Calculated properties

BiSn3Te4 [No. 166], (10-10) face, film thickness 4.0 Å by r²SCAN (remark: doubtful: the cells may differ in a second way, such as a distortion that only some of them made, so their differences needn't come from the stated change) => density of states within about 0.2 eV of the Fermi energy 0.322 states/eV per atom
PdTa2S6 [No. 12] by HSE06+D3(BJ) (remark: doubtful: the average over energy may be far from the value at the Fermi level itself, and can even change the other way) => density of states within about 0.4 eV of the Fermi energy 0.052 states/eV per atom
In (indium metal) [No. 213] by r2SCAN+rVV10 => density of states within about 0.4 eV of the Fermi energy 0.390 states/eV per atom
CuScY [No. 129], neutral Cu_Sc, relative to the pure elements, supercell of 24 atoms by BLYP (remark: doubtful: it includes the strain energy of another functional's geometry) => formation energy E_f 0.34 eV
Be26AsTe27 [No. 216] by r²SCAN (remark: doubtful) => largest on-site spin moment 0.160 Bohr magnetons
Nb7BaO9 [No. 123], Se_O (site 1 of 4), 1 out of 18 by GGA-PBEsol => ΔE_sub 4.43 eV
Ga4AgCu3Pt8 [No. 71] by r²SCAN => formation energy per atom -0.48 eV atom⁻¹
Cu3Ti4O12 [No. 204], neutral O_i, relative to the pure elements, supercell of 38 atoms by r²SCAN => formation energy E_f 1.84 eV
Co6TaTi5 [No. 65] by MACE-MPA-0 (machine-learned potential) => formation energy per atom -0.33 eV atom⁻¹
P4SeS5 [P1] by r2SCAN+D3(BJ) => mixing energy relative to P2S3 and P2Se3 in the P21/c structure 2.049 meV/atom
CoMn3V2Si2 [No. 160] by GGA-PBEsol => bulk modulus B0 270 GPa
InScY2O [No. 123] by vdW-DF-cx => density of states within about 0.4 eV of the Fermi energy 0.680 states/eV per atom
Ga2InPAs2 [No. 156], C_P (site 2 of 2), 1 out of 8 by LDA (remark: doubtful) => total spin moment per cell 0.001 Bohr magnetons, largest on-site spin moment 0.000 Bohr magnetons
Co2GdSi2 [No. 139], neutral V_Gd, supercell size: 40 atoms by r²SCAN => density of states within about 0.4 eV of the Fermi energy 0.470 states/eV per atom, near-EF spin polarization 3.56 %, total spin moment per cell 8.231 Bohr magnetons, largest on-site spin moment 6.861 Bohr magnetons
Pb4SSe3 [No. 12], (010) face, film thickness 8.6 Å by SCAN (remark: doubtful: it includes the strain energy of another functional's geometry) => surface energy γ 0.32 J/m^2
ZrHf2Al4C6 [No. 166], neutral H_i, supercell size: 52 atoms by HSE => density of states within about 0.4 eV of the Fermi energy 0.062 states/eV per atom
AgPd8Fe2 [No. 12], (100) face, film thickness 19.8 Å by r²SCAN => surface energy γ 1.89 J/m^2
PdRhAs [No. 129], (100) face, film thickness 9.6 Å by GGA-PBEsol => surface energy γ 1.47 J/m^2
CaNaP [No. 216], (110) face, film thickness 14.2 Å by HSE => E_vac − E_CBM 2.26 eV
FePO4 (ferric orthophosphate) [No. 2], neutral H_i, supercell size: 36 atoms by r²SCAN => displacement d_max of the most displaced host atom 0.197 Å
TiV2O5 [No. 63] by HSE => calculated bandgap 1.84 eV
Mo3NbS4Se4 [No. 25], Sb_Se (next to 3 Mo), 1 out of 8 by rVV10 => ΔE_sub 1.74 eV
Co3Fe2Mn [No. 65] by GGA-PBEsol => frequency of the lowest Γ-point optical mode (negative values denote imaginary frequencies) 66.59 cm-1
KNa2P [Pmmn], neutral P interstitial, 32-atom cell by r²SCAN => displacement d_max of the most displaced host atom 1.150 Å
HfSn2Se6 [R-3] by LDA => calculated bandgap 0.15 eV
MnAlSi [P4/nmm], (001) surface, 11.4 Å film by r²SCAN => magnetization M 0.69 Bohr magnetons per atom
Ag2TeS2Se [No. 36], (010) face, film thickness 4.2 Å by r²SCAN => surface energy γ 0.14 J/m^2
Sn6Pd4La [No. 121], (001) face, film thickness 5.0 Å by HSE => electron work function 4.31 eV
Co6CaSb4 [No. 187], Pb_Sb (9-fold site), 1 out of 12 by AM05 => density of states within about 0.4 eV of the Fermi energy 0.879 states/eV per atom
Co3FeSc2 [No. 194], (10-10) face, film thickness 4.2 Å by HSE (remark: doubtful: it includes the strain energy of another functional's geometry) => surface energy γ 1.61 J/m^2
RhTi2 [No. 139] by GGA-PBEsol => density of states within about 0.4 eV of the Fermi energy 0.632 states/eV per atom
Pt2B [No. 70], (010) face, film thickness 10.7 Å by HSE (remark: doubtful: it includes the strain energy of another functional's geometry) => surface energy γ 1.50 J/m^2